DFT results

According to r2SCAN, a neutral Al-on-In antisite defect (AlIn) (site 2 of 4) in Al2In2N3As (No. 6) (calculated in a cell of 32 atoms) has an average outward displacement of the defect's nearest neighbors of -0.192 Å and a maximum atomic displacement in the host lattice of 0.215 Å.

According to r2SCAN, a neutral Ga-on-Co antisite in Fe3Co4Ga (P4/mmm) (32-atom cell) has an average outward displacement of the defect's nearest neighbors of 0.024 Å and a maximum atomic displacement in the host lattice of 0.089 Å.

At the PBEsol level, a neutral Sr vacancy (VSr) in strontium scandate (No. 227) (calculated in a cell of 56 atoms) shows an average outward displacement of the defect's nearest neighbors of 0.025 Å and a maximum atomic displacement in the host lattice of 0.071 Å.

At the r2SCAN level, a neutral Co-on-Ir antisite defect (CoIr) (next to 2 Co and 10 Ir) in CoIr8 (No. 139) (calculated in a cell of 27 atoms) shows an average outward displacement of the defect's nearest neighbors of -0.017 Å and a maximum atomic displacement in the host lattice of 0.025 Å.

At the PBEsol level, a neutral Te vacancy (site 3 of 3) in In3GaTe4 (Pmmm) (32-atom cell) shows an average outward displacement of the defect's nearest neighbors of -0.243 Å and a maximum atomic displacement in the host lattice of 1.468 Å.

At the r2SCAN level, a neutral Pd vacancy (VPd) in PdBa4SeI2 (No. 10) (calculated in a cell of 32 atoms) shows an average outward displacement of the defect's nearest neighbors of 0.097 Å and a maximum atomic displacement in the host lattice of 0.127 Å.

According to r2SCAN, a neutral Ti vacancy (VTi) in Ga2TiMg (No. 123) (calculated in a cell of 32 atoms) has an average outward displacement of the defect's nearest neighbors of -0.049 Å and a maximum atomic displacement in the host lattice of 0.213 Å.

At the r2SCAN level, a neutral Co vacancy (VCo) in Sn3Co2La9 (No. 164) (calculated in a cell of 28 atoms) shows an average outward displacement of the defect's nearest neighbors of -0.049 Å and a maximum atomic displacement in the host lattice of 0.116 Å.

According to r2SCAN, a neutral Nb vacancy (17-fold site) in Nb5BGe3 (P63/mcm) (36-atom cell) (remark: doubtful: a label or description may not fit the structure that was computed) has an average outward displacement of the defect's nearest neighbors of -0.269 Å.

According to r2SCAN, a neutral Rh-on-Ti antisite defect (RhTi) in In3Rh2Ti3 (No. 189) (calculated in a cell of 24 atoms) has an average outward displacement of the defect's nearest neighbors of -0.009 Å and a maximum atomic displacement in the host lattice of 0.120 Å.

According to r2SCAN, a neutral Ga vacancy (VGa) in AlGaCu (No. 129) (calculated in a cell of 24 atoms) has an average outward displacement of the defect's nearest neighbors of 0.013 Å and a maximum atomic displacement in the host lattice of 0.032 Å.

At the r2SCAN level, a neutral Cs vacancy (VCs) in BiCs2Cl5 (No. 107) (calculated in a cell of 32 atoms) shows an average outward displacement of the defect's nearest neighbors of 0.106 Å and a maximum atomic displacement in the host lattice of 0.158 Å.

According to r2SCAN, a neutral Rh vacancy (VRh) in PtRh2 (No. 139) (calculated in a cell of 27 atoms) has an average outward displacement of the defect's nearest neighbors of -0.064 Å and a maximum atomic displacement in the host lattice of 0.087 Å.

At the r2SCAN level, a neutral Nb-on-Ta antisite defect (NbTa) in NbTaTi2C4 (No. 47) (calculated in a cell of 32 atoms) shows an average outward displacement of the defect's nearest neighbors of 0.011 Å and a maximum atomic displacement in the host lattice of 0.011 Å.

According to r2SCAN, a neutral Se vacancy (VSe) (next to 3 Cr) in HfGaCr3Se8 (No. 160) (calculated in a cell of 26 atoms) has an average outward displacement of the defect's nearest neighbors of 0.095 Å and a maximum atomic displacement in the host lattice of 0.095 Å.

At the r2SCAN level, a neutral Hg-on-Zn antisite (site 2 of 3) in Hg3Zn3SeTe5 (Pm) (24-atom cell) shows an average outward displacement of the defect's nearest neighbors of 0.163 Å and a maximum atomic displacement in the host lattice of 0.179 Å.